Relaxed structures from a DFT study of the etch step (*O)2SiF2 + ClF3(g) → (*O)SiF3 + *OClF2 (ClF3 breaking the Si-O back bond) on amorphous SiO2 with 4.1 F per nm²

They can include metastable forms, forms that only their symmetry keeps from distorting, and reference structures, such as a clean host or a free molecule. Many lattices were held, and may come from another functional. Learned potentials proposed many of the starting structures, and made any amorphous part.

A slab (1 Cl, 9 F, 6 H, 54 O and 29 Si atoms), relaxed in r2SCAN+rVV10 with the first 34 atoms held:
99
Lattice="12.0481 0 0 -0.1842 12.0409 0 0 0 27.5" pbc="T T F"
H 6.495 8.504 6
H 1.397 2.37 6.221
H 5.891 4.253 6.189
H 11.44 11.547 6.236
O 0.269 11.59 6.618
O 0.771 2.226 6.933
O 8.161 3.645 7.092
H 10.634 4.226 7.212
Si 6.606 3.958 7.436
Si 6.571 8.685 7.449
Si 0.771 0.764 7.654
O 7.192 10.182 7.744
H 2.94 4.14 7.884
Si 9.444 3.98 8.027
O 5.941 2.668 8.148
O 7.549 7.546 8.092
O 5.076 8.57 8.086
O 2.237 0.405 8.21
O 6.488 5.182 8.481
O 9.145 0.083 8.704
O 11.695 0.874 8.784
O 9.067 5.368 8.81
O 3.884 10.753 8.875
O 9.703 2.679 8.951
Si 7.654 6.183 8.968
Si 7.948 10.878 9
Si 3.326 0.06 9.346
Si 10.2 1.178 9.301
Si 4.285 9.267 9.312
O 8.806 9.659 9.647
O 2.968 8.441 9.835
O 6.863 11.426 10.101
O 5.329 9.28 10.562
O 2.308 11.819 10.685
Si 3.033 4.276 9.338
O 3.003 5.876 9.489
O 4.443 1.169 9.629
Si 5.377 2.485 9.668
O 4.409 3.739 9.999
O 1.817 3.567 10.153
O 7.335 6.53 10.518
Si 2.841 7.02 10.582
O 6.538 2.39 10.768
O 10.345 1.074 10.9
Si 9.252 9.567 11.206
O 1.4 6.803 11.309
O 10.765 10.014 11.446
O 11.746 3.223 11.586
O 4.133 7.033 11.588
Si 1.31 3.289 11.671
Si 7.162 11.601 11.708
O 9.085 3.2 11.84
O 9.046 8.053 11.76
Si 10.445 2.32 11.941
Si 7.672 7.252 11.894
Si 4.941 8.417 11.908
Si 2.054 0.291 12.149
O 7.972 0.966 12.1
Si 7.557 2.601 12.082
F 6.857 4.26 12.108
O 8.258 10.473 12.077
O 1.998 1.919 12.232
O 0.39 11.777 12.402
O 6.389 7.993 12.53
O 1.714 4.564 12.629
Si 1.19 6.099 12.764
O 3.961 9.269 12.846
Si 11.507 10.535 12.787
O 5.931 11.331 12.752
O 8.127 6.15 13.119
O 0.301 9.251 13.291
O 2.824 11.651 13.274
O 10.732 1.742 13.416
O 11.733 6.094 13.432
O 7.264 2.627 13.728
O 1.989 7.135 13.749
Cl 6.938 5.375 13.82
O 10.466 11.123 13.89
Si 3.391 10.296 13.965
Si 1.21 8.446 14.367
Si 6.006 11.232 14.389
Si 10.423 0.582 14.482
F 7.166 10.241 14.779
O 2.299 9.512 14.879
O 4.61 10.661 14.936
O 8.937 0.834 15.03
Si 7.567 1.688 14.997
Si 11.54 6.368 15.036
O 6.386 0.603 15.116
F 6.822 6.346 15.161
O 0.187 7.787 15.447
O 9.988 6.39 15.474
F 11.434 0.751 15.677
F 0.206 5.197 15.811
F 7.536 2.633 16.254
F 8.387 8.021 16.726
Si 9.273 6.743 16.877
F 8.382 5.544 17.334
F 10.359 7.009 17.974
